Simulation summary

When interstitial O near the interface of SiO2 on Si(111) (0.5 Å into the Si from interface 2, bonded to 2 Si at charge 0, bonded to 2 Si at charge -2, Fermi level at the VBM of Si, against O2 molecules) is calculated with HISS (remark: one site in one model; its depth differs with its charge; not checked against measurements), the formation energy, charge state -2 is 2.63 eV.

When an O atom (bonded to 2 In and 2 Ga; 3.95 Å from the defect) at an O vacancy holding two H (charge +2; as one H on metal and a hydroxyl; the missing O was bonded to 2 In and 1 Ga; nearest metals In at 2.0 Å, In at 2.1 Å, Ga at 2.8 Å, Ga at 3.0 Å and Ga at 3.4 Å) in amorphous 3:2:1 indium-gallium-zinc oxide is calculated with LAK on r2SCAN geometries (remark: such values missed their lab check; a learned potential made the glass), the C_Q(¹⁷O) is -2.06 MHz.

When an O vacancy with 2 N in place of 2 O beside it near the interface of orthorhombic Hf0.5Zr0.5O2(100) on amorphous Al2O3 (d_int = 0.0 Å (in a-Al2O3, from interface #1)) is calculated with HSE06 (remark: one site in one model; shallow levels aren't counted; involves a charge at which two N have bonded as N2 or its anion; the defect moves or rebonds away from this site; a nearby site is lower; a lower state of another sort isn't counted; includes a wider rearrangement of the stack; its depth differs with its charge), the thermodynamically stable charge state at E_F = E_VBM of orthorhombic Hf0.5Zr0.5O2 is 6 e and the lowest-energy charge state with the Fermi level at the conduction-band minimum of orthorhombic Hf0.5Zr0.5O2 is -2 e.

When an In atom (with a share of the trapped electrons; neighbours O at 2.16, 2.17, 2.20 and 2.64 Å; nearest metal In at 2.83 Å; 4.54 Å from the defect) at interstitial H (charge -1; as a hydroxyl; nearest metals Ga at 2.5 Å, In at 2.6 Å, In at 2.7 Å, Ga at 2.8 Å and In at 3.5 Å) in amorphous indium gallium oxide with an atomic In:Ga ratio of 2:1 is calculated with r2SCAN ΔSCF (remark: not checked against measurements; a learned potential made the glass; it may ionize in a larger cell; metals trap two of the electrons, and in HSE06 such forms are almost never as stable as charge +1; without the cell's charged background, about 0.2 eV higher per unit of positive charge), the ΔE_B(In 3d) with respect to the pristine-film In average is -0.59 eV.

We ran r2SCAN+rVV10 on the band of the Ti-Cl stretch of Cl bonded to Ti (one mode per cell) at the reacting site after the step TiCl4 → TiCl3* + Cl* on clean Rh(111) (slab model with a cell area of 1.0 nm²) (remark: not checked against measurements; the product may have lower forms) and found that its absolute IR intensity A per cell (E-field perpendicular to the surface) is 30 km/mol.

When interstitial H near the interface of HfSiO4 on Si(001) (0.1 Å into the amorphous HfSiO4 from interface 2, the lower (001) face of Si against HfSiO4, bonded to 2 Si at charge +1, bonded to 1 Si at charge -1) is calculated with r2SCAN (remark: one site in one model; shallow levels aren't counted), the thermodynamically stable charge state with the Fermi level at the Si valence band maximum is 1 e and the equilibrium defect charge for the Fermi level at E_C of Si is -1 e.

We ran PBEsol on HSE06 geometries on a Tc_Si center in low quartz (SiO2) (charge 0, spin 1/2, about C2 symmetry, nucleus: Tc with 4 O at 1.85 to 1.86 Å, part of the defect and with the most spin) (remark: not checked against measurements; the ground state is unsure) and found that its eQV_zz/h for the technetium-99 nucleus is -9.97 MHz.

We ran HSE06 on interstitial O near the a-HfO2/a-SiO2 interface (5.3 Å deep in the amorphous HfO2 measured from interface #1, number of bonds: 2 to O for charge +2 e, 3 to Hf for charge -2 e) (remark: one site in one model; shallow levels aren't counted; the defect moves or rebonds away from this site) and found that its equilibrium trap charge state with E_F at E_v of a-HfO2 is 2 e and its defect charge state with the Fermi level at the conduction band edge of amorphous HfO2 is -2 e.

We ran r2SCAN on K migration by the vacancy mechanism in Al3Sc in Pm-3m (on Al's site, paired with a vacancy of Al) (remark: not checked against measurements) and found that its solute–vacancy binding energy (positive = attractive) is 1.01 eV.

When a vanadium-on-Ge substitution in alpha-quartz GeO2 (each chemical potential set to the energy per atom of the pure element) is calculated with HSE06 (remark: a hybrid suits this metal reservoir poorly; not checked against measurements), the formation energy for E_F in the middle of the band gap is -2.73 eV, the preferred defect charge q with the electron chemical potential at mid-gap is 1 e, the defect formation energy at the valence band maximum (q = +1) is -5.53 eV, the defect formation energy at the valence band maximum (q = 0) is -2.23 eV and the defect formation energy at the valence band maximum (q = -1) is 2.64 eV.

We ran PBEsol ΔSCF on HSE06 geometries on an In atom (bonded to 1 H at 1.91 Å and 5 O at 2.08 to 2.37 Å; bonded to the added H; 2.6 Å into the amorphous InGaZnO4 from the interface) at an O vacancy with added H (charge +1; 1.0 Å into the amorphous InGaZnO4 from the interface) in a stack of model 2 of an amorphous SiO2 film on amorphous InGaZnO4 (remark: atoms' shifts narrowly missed their lab check; one small model of the interface; includes a wider rearrangement of the stack) and found that its ΔBE(In 3d) vs. the interior mean of defect-free amorphous InGaZnO4 is 0.42 eV, its initial-state contribution to the In 3d core-level shift relative to the mean line position inside defect-free amorphous InGaZnO4 is 0.51 eV and its final-state contribution to the In 3d core-level shift relative to the mean line inside defect-free amorphous InGaZnO4 is -0.09 eV.

We ran r2SCAN+rVV10 on the band of the S-H stretch of weakly hydrogen-bonded SH bonded to Ge (the lower in wavenumber of 2 such; one mode per cell) at the reacting site after the step S-H* + Hf(NMe2)4 → S-Hf(NMe2)3* + HNMe2 on Ge(100)-(2×1) surface made up of H–Ge–Ge–SH dimers with all SH groups on one side of the row (slab model with a cell area of 1.3 nm²) (remark: the product may have lower forms) and found that its harmonic vibrational wavenumber ν̃ is 2495 1/cm and its harmonic wavenumber ν̃ of the deuterated analogue (D instead of H) is 1792 1/cm.

We ran HSE06 on r2SCAN geometries on an O atom (bonded to 2 In and 1 Zn; to 3 In and 1 Zn without the defect; 3.26 Å from the defect) at an O vacancy holding one H (charge +1; as H on metal; the missing O was bonded to 3 In; nearest metals In at 2.1 Å, In at 2.3 Å, In at 2.5 Å, Zn at 3.4 Å and In at 3.5 Å) in amorphous 5:1:6 indium-gallium-zinc oxide (remark: such values missed their lab check; a learned potential made the glass) and found that its C_Q(¹⁷O) is 0.97 MHz.

We ran HSE06 at r2SCAN's lattice on a N_O-Si_Hf pair in ordered Hf0.5Zr0.5O2 in No. 7 (polar orthorhombic phase, Hf and Zr in alternate (001) planes, charge +2, at a 4-fold site of O, C1 symmetry, local vibrational mode: the 2nd highest of 4) (remark: its lab check passed, but had no case like this) and found that its ω_harm is 927 1/cm.

We ran r2SCAN+rVV10 on Hf0.5Zr0.5O2 (polar orthorhombic Pca2₁) doped with Sr on 6.25% of the cation sublattice and charge-balanced by vacancies on 3.12% of O sites ((111) epitaxial film, 0% biaxial strain, alloy modeled by one Hf15Zr15Sr2O62 SQS, polarization reversal of 32 formula units along the lowest path found without constraints) (remark: not checked against measurements) and found that its ferroelectric switching energy barrier is 24.1 meV per formula unit.

When an Al_Si-B_Si pair in diamond cubic Si in No. 227 (total magnetic moment 1 μB for q = -1 and 0 μB for q = -2) is calculated with DD-r2SCAN (remark: the pair isn't bound at some charges; such barriers missed their lab check, and real ones can be far lower), the classical electron trapping barrier from configuration-coordinate potential energy curves, defect charge -1 before capture is 0.33 eV.

When an O atom (neighbours Zn at 1.97 Å (which has 4 O), Zn at 2.03 Å (4 O), In at 2.11 Å (5 O), In at 2.31 Å (6 O); 2.23 Å from the defect) at an O vacancy (charge +2; the missing O was bonded to 2 In and 2 Zn; nearest metals Zn at 1.7 Å, In at 2.2 Å, In at 2.3 Å, Zn at 2.9 Å and Zn at 3.2 Å) in amorphous indium zinc oxide with an atomic In:Zn ratio of 1:2 is calculated with r2SCAN (remark: such values missed their lab check; a learned potential made the glass), the C_Q(¹⁷O) is 1.95 MHz and the quadrupolar asymmetry parameter η_Q is 0.83.

We ran HSE06 (partly with r2SCAN force constants) + T-matrix and Boltzmann transport on Si on In's site in wurtzite InN in P63mc (charge +1, no free-carrier scattering, averaged over directions) (remark: the same calculation in r2SCAN missed its lab check on dopants that give free carriers; the defect's scattering is probably a little low) and found that its defect concentration giving Δκ_L/κ_L,0 = −10% at 300 K is 5.2e+18 cm⁻³ and its defect concentration giving Δκ_L/κ_L,0 = −50% at 300 K is 1e+20 cm⁻³.

When a neutral Te atom on Si's site in Si(111) surface covered with adsorbed hydrogen (1.15 nm² simulation cell) is calculated with r2SCAN+rVV10 (remark: this method missed its lab check; includes a rearrangement of the surface), the energy of the substituent in layer 2 relative to layer 8 (negative if favourable) is -0.43 eV and the segregation energy from the eighth atomic layer to the third atomic layer (negative if favourable) is -0.10 eV.

We ran HSE06 on r2SCAN geometries on AlP (F-43m) with S replacing 1.56% of the P atoms (3.8×10²⁰ cm⁻³) (periodic dopants in charge state q = 0, undoped lattice parameters from r2SCAN, w/o SOC) (remark: this method missed its lab check) and found that its calculated energy gap change due to doping, between the band edges of host character is -0.022 eV.

When a surface Ni atom (bonded to 4 Si, and to O of the adsorbate; 0.1 Å above the adsorbate-free surface's top heavy atom) beside intact adsorbed Si(OEt)4 on pristine NiSi(010) in the Pnma setting with b as the smallest lattice parameter (coverage = 0.44/nm2) is calculated with r2SCAN on r2SCAN+rVV10 geometries (remark: the thin slab distorts; the surface is metastable, as it has a lower form), the Bader atomic charge q(Ni) in the electronic ground state is -0.34 e and the Bader charge on Ni in the core-hole state, including the charge of the hole is 0.03 e.

We ran r2SCAN with half a core hole on an O atom (of a hydroxyl; neighbours Zn at 1.98 Å (which has 4 O), Zn at 2.07 Å (5 O), Zn at 2.40 Å (5 O); H at 0.977 Å; 0.98 Å from the defect) at interstitial H (charge +1; as a hydroxyl; nearest metals Zn at 2.4 Å, Zn at 2.5 Å, Zn at 2.6 Å, Zn at 2.8 Å and Zn at 2.8 Å) in amorphous gallium zinc oxide with an atomic Ga:Zn ratio of 1:5 (spectrum broadened by 1 eV, photon energies calibrated using the experimental ZnO peak) (remark: such values missed their lab check; a learned potential made the glass) and found that its energy position of peak 5 of 5 in the O K-edge X-ray absorption near-edge structure is 546.5 eV.

We ran LC-ωPBE-D3(BJ)/SMD//B3LYP-D4 on the aqueous cleavage of the Sn-O bond of Sn(OH)3-OSn(OH)2CH3 (a cluster model of a tin-oxo resist) by F⁻ (explicit solvation by 3 further H2O, 1 mol dm⁻³ etchant, mechanism in which the metal first coordinates the new ligand) (remark: this method missed its lab check; includes the metal's uptake of water; the metal may hold too few waters; forms with a further bridge, which can be much lower, were left out) and found that its G(reactant complex) − G(separated reactants) at 25 °C is -42.6 kJ mol⁻¹, its Gibbs energy of the Sn–O cleavage transition state (TS2) at 25 °C measured from the reactants at infinite separation is -19.0 kJ mol⁻¹ and its G(product complex) − G(separated reactants) at 25 °C is -37.4 kJ mol⁻¹.

We ran RPBE on tungsten substituting for aluminum at the Σ9 (221)[1-10] symmetric tilt grain boundary in CsCl-type RuAl (area per solute atom of 0.80 nm²) (remark: not checked against measurements; the fracture surfaces are metastable) and found that its Rice-Wang change in cleavage work per impurity atom (negative when embrittling), impurity at its minimum-energy site on either cleaved surface is -0.23 eV.

We ran LDA on r2SCAN+rVV10 geometries on a shorted capacitor of polar (Pca21) Hf0.5Zr0.5O2 (111) between Ru(0001) electrodes (6 cation planes thick, ordered alloy, hcp Ru strained to fit the film, abrupt single-domain model, polarization counted from cubic fluorite, with Mo in place of all the outermost cations and 1 O added for each outermost cation at its top interface, at the bottom electrode) (remark: the same calculation in r2SCAN+rVV10 missed its lab check; rough, as the potential in the film isn't linear; includes any change in the interface's bonding) and found that its electron barrier change ΔΦ_n upon polarization switching (away from the electrode minus toward it) is -0.10 eV.

When interstitial H near the Ge(001)/Al2O3 interface (5.8 Å into the amorphous Al2O3 from interface 2, the lower (001) face of Ge against Al2O3, bonded to 1 O at charge +1, bonded to 2 Al at charge -1) is calculated with HISS (remark: one site in one model; shallow levels aren't counted; includes a wider rearrangement of the stack), the q for all E_F within the Ge band gap is 1 e.

When an O atom (bonded to 1 In and 3 Ga; 3.50 Å from the defect) at an O vacancy holding two H (charge +2; as one H on metal and a hydroxyl; the missing O was bonded to 2 Ga and 1 Zn; nearest metals Ga at 1.8 Å, Ga at 1.9 Å, Zn at 2.6 Å, Ga at 2.9 Å and Ga at 3.7 Å) in amorphous 1:4:1 indium-gallium-zinc oxide is calculated with LAK on r2SCAN geometries (remark: such values missed their lab check; a learned potential made the glass), the C_Q(¹⁷O) is 2.31 MHz.

We ran r2SCAN on an O atom (bonded to 3 Zn; 2.60 Å from the defect) at interstitial H (charge -1; as H on metal; nearest metals Zn at 1.7 Å, Zn at 1.7 Å, Zn at 2.9 Å, Zn at 3.1 Å and Zn at 3.2 Å) in amorphous In-Zn oxide (In:Zn = 1:5) (remark: such values missed their lab check; a learned potential made the glass; usually not the lowest form at this charge) and found that its C_Q(¹⁷O) is 4.47 MHz and its quadrupolar asymmetry parameter η_Q is 0.76.

We ran B3LYP-D4/C-PCM on the reaction intermediate for In–N bond cleavage by F⁻ in InCl2(H2O)-NHIn(OH)2(H2O) (InN cluster model) in aqueous solution (3 further explicit waters, etchant at 1 mol/L, a path on which the metal first binds the new group; at this point: with the bond whole and a new group other than water on the metal) and found that its indium–nitrogen separation along the bond to the leaving group is 2.211 Å, its new In–F bond length is 2.131 Å and its ∠(new bond, bond to LG) is 89 degrees.

When outward migration of nitrogen at the Ir(211) stepped surface (N adlayer at 9.6 at./nm² (7 at./cell), only the most weakly held atom starting below the surface, from its energetically preferred site within a depth of 2.15 Å to its preferred surface site) is calculated with BEEF-vdW + harmonic transition-state theory on rescaled rev-vdW-DF2 geometries and vibrations (remark: not checked against measurements), the log₁₀ k (T = 200 °C, k in s⁻¹) is 8.7, the log₁₀ k (T = 300 °C, k in s⁻¹) is 9.5 and the log₁₀ k (T = 400 °C, k in s⁻¹) is 10.0.

When a Zn atom (bonded to 4 O; 3.91 Å from the defect) at interstitial H (charge -1; as H on metal; nearest metals In at 1.8 Å, In at 2.2 Å, Zn at 2.4 Å, Ga at 3.1 Å and Ga at 3.3 Å) in amorphous InGaZnO4 is calculated with LAK on r2SCAN geometries (remark: such values missed their lab check; a learned potential made the glass; usually not the lowest form at this charge; includes a lasting rearrangement of the glass), the ⁶⁷Zn quadrupole coupling C_Q (eQV_zz/h) is 25.4 MHz.

When the protolysis reaction Ti(CH3)Cl3(g) + (CH3)2NNH2(g) → Ti(CH3N(CH3)NH)(CH3)Cl2(g) + HCl(g) is calculated with r2SCAN-D4//ωB97X-D3(BJ) (remark: the same calculation in ωB97M-V missed its lab check on activation energies; the saddle lies below the separated products), the enthalpy barrier at 298 K with respect to the free reactants on the singlet potential energy surface is 11.3 kJ mol⁻¹.